DFT results

1. IrCo2Cu2Al10 (No. 99), (001)-plane biaxial strain: +3%: GGA-PBEsol DOS near EF (about ±0.4 eV) 0.444 states/eV per atom, E_strain 16.92 meV/atom